{"compound": "(311) AlRu2Sc surface", "space_group": "#225", "method": "r²SCAN", "surface formation energy [J m-2]": 2.08}
{"compound": "CoGe2", "space_group": "Cmce", "system": "(210) surface, no spin", "method": "GGA-PBEsol", "surface formation energy [J m-2]": 1.34}
{"compound": "(100) In5Ag2Sr surface", "space_group": "#71", "method": "r²SCAN", "surface formation energy [J m-2]": 0.62}
{"compound": "(110) PdSeO4 surface", "space_group": "#15", "method": "r2SCAN+rVV10", "surface formation energy [J m-2]": 0.53}
{"compound": "(11-20) Nb5N6 surface", "space_group": "#193", "method": "r²SCAN", "surface formation energy [J m-2]": 2.25}
{"compound": "Zr3GaC", "space_group": "Cmcm", "system": "(021) surface", "method": "r²SCAN", "surface formation energy [J m-2]": 2.08}
{"compound": "(010) MgAg2SiTeS3 surface", "space_group": "#8", "method": "r²SCAN", "surface formation energy [J m-2]": 0.47}
{"compound": "(10-10) Zr5Si3N surface", "space_group": "#193", "method": "r²SCAN", "surface formation energy [J m-2]": 2.03}
{"compound": "(102) LaTlF4 surface", "space_group": "#123", "method": "r²SCAN", "surface formation energy [J m-2]": 0.29}
{"compound": "(110) chalcopyrite SnCdP2 surface", "space_group": "#122", "method": "r²SCAN", "surface formation energy [J m-2]": 0.70}
{"compound": "(131) Au3Ag2Mg surface", "space_group": "#65", "method": "r²SCAN", "surface formation energy [J m-2]": 0.90}
{"compound": "rhombohedral PbNb2O6", "space_group": "R3m", "system": "(11-20) surface", "method": "r²SCAN", "surface formation energy [J m-2]": 0.95}
{"compound": "(211) SnIn2MgAs4 surface", "space_group": "#121", "method": "r2SCAN+rVV10", "surface formation energy [J m-2]": 0.82}
{"compound": "(001) La5Sb4S surface", "space_group": "#87", "method": "r2SCAN+rVV10", "surface formation energy [J m-2]": 0.67}
{"compound": "(001) RhSc5 surface", "space_group": "#12", "method": "r²SCAN", "surface formation energy [J m-2]": 1.24}
{"compound": "(111) Nd4Sb3 surface", "space_group": "#220", "method": "r2SCAN+rVV10", "surface formation energy [J m-2]": 1.19}
{"compound": "(104) AlHf2Ge3 surface", "space_group": "#38", "method": "r²SCAN", "surface formation energy [J m-2]": 1.56}
{"compound": "(100) CdRh3B surface", "space_group": "#221", "method": "r²SCAN", "surface formation energy [J m-2]": 1.80}
{"compound": "(001) Ga3ZnTh4 surface", "space_group": "#44", "method": "r²SCAN", "surface formation energy [J m-2]": 0.97}
{"compound": "(130) PdMg2Sr surface", "space_group": "#63", "method": "r2SCAN+rVV10", "surface formation energy [J m-2]": 0.82}
{"compound": "Pr3Cu4Si4", "space_group": "Immm", "system": "(017) surface", "method": "r²SCAN", "surface formation energy [J m-2]": 1.28}
{"compound": "(101) SnIrLa3 surface", "space_group": "#62", "method": "r²SCAN", "surface formation energy [J m-2]": 0.79}
{"compound": "(0001) AlSiTe surface", "space_group": "#166", "method": "r²SCAN", "surface formation energy [J m-2]": 0.03}
{"compound": "(21-30) kappa-phase Mo4Zr9O3 surface", "method": "r²SCAN", "surface formation energy [J m-2]": 2.10}